DFT results

TiN(111), with a full layer of O in the places of the next N, and H on one O in three, carrying the product of O-H* + Ru(tmm)(CO)3 → O-Ru(CO)3(tmm·H)*, H2 adsorbed, 0.93 nm² cell, gas at 10 Pa; transition-state theory on rev-vdW-DF2//r2SCAN+rVV10 (remark: not checked against measurements; the precursor's own reaction is doubtful; the reference surface relaxed to a lower form); log10 of the equilibrium fractional coverage by the intact molecule, ignoring reactions (250 °C) -8.0
hydroxylated monoclinic HfO2(-111) slab with a terminal OH density of 2.3 nm⁻² and a bridging OH density of 2.3 nm⁻², reaction O-H* + Hf(NMe2)4 → O-Hf(NMe2)3* + HNMe2 (Hf(NMe2)4 = tetrakis(dimethylamido)hafnium) at a full inhibitor layer of (dimethylamino)trimethylsilane (bound by SiMe3(NMe2) + H* → SiC3H9* + C2H7N; 3.1 per nm²), slab cell with a surface area of 1.31 nm²; HSE06-D3(BJ)//r2SCAN+rVV10 (remark: not checked against measurements; from a constrained structure, not a true saddle); transition-state energy (relative to the separated reactants) 3.77 eV; activation barrier (from the adsorbed state) 4.52 eV; shift of the transition-state energy by the inhibitor (inhibited less uninhibited surface, each at its best site) 6.66 eV
bare W(110), MoCl5 adsorbed on a full inhibitor layer of octylphosphonic acid (bound by OctPO3H2 → PC8H18O3* + ½ H2; 5.4 per nm²), 1.48 nm² cell; transition-state theory on optB88-vdW//r2SCAN+rVV10 (remark: not checked against measurements; each molecule is taken to wait as the bound ion; the adsorbed precursor is ionized, so this holds only at about one per cell; with estimated vibrations); Arrhenius activation energy of molecular desorption (400 °C) 1.59 eV; log10 of the rate constant of molecular desorption in s⁻¹ (250 °C) 1.5; log10 of the rate constant of molecular desorption in s⁻¹ (400 °C) 5.0; log10 of the rate constant of molecular desorption in s⁻¹ (550 °C) 7.1
amorphous SiO2 with 4.1 OH per nm², reaction RuCpEt(CO)2 → Ru(C5H5)Et(CO)* + CO (RuCpEt(CO)2 = dicarbonyl(cyclopentadienyl)(ethyl)ruthenium) at a full inhibitor layer of acetic acid (bound by AcOH + OH* → C2H3O2* + H2O; 3.4 per nm²), less one molecule per cell,, 1.45 nm² cell; rev-vdW-DF2//r2SCAN+rVV10 (remark: not checked against measurements; one patch of a glass that a learned potential made; the slab has a lower form); reaction energy (from the separated reactants to the adsorbed products) 1.51 eV
Cu(111) (clean surface), reaction HfCl4 → HfCl3* + Cl* at a full inhibitor layer of ethanol (bound by EtOH → C2H5O* + ½ H2; 4.7 per nm²), 1.48 nm² slab cell, gas phase at 10 Pa; transition-state theory on rev-vdW-DF2//r2SCAN+rVV10 (remark: not checked against measurements; an inhibitor lifts off the surface, over an unknown barrier; from a constrained structure, not a true saddle; includes a rearrangement of the surface; the inhibitors move aside, over an unknown barrier; the top may be a constrained point on the way into the layer; with estimated vibrations); Arrhenius activation energy of the reaction from the adsorbed state (250 °C) 0.49 eV; log10 of the rate constant of the reaction from the adsorbed state in s⁻¹ (250 °C) 8.4; log10 of the reverse rate constant in s⁻¹ (250 °C) -11.5; log10 of the reaction probability per collision (250 °C) -6.2
Ru(0001) (clean surface), reaction Al(iBu)3 → Al(iBu)2* + iBu* (Al(iBu)3 = triisobutylaluminium) at a full inhibitor layer of butanethiol (bound by BuSH → C4H9S* + ½ H2; 5.7 per nm²), slab cell with a surface area of 1.57 nm²; r2SCAN+rVV10 (remark: not checked against measurements; a surface atom is drawn up, over an unknown barrier; the top may be a constrained point on the way into the layer); transition-state energy (relative to the separated reactants) 7.01 eV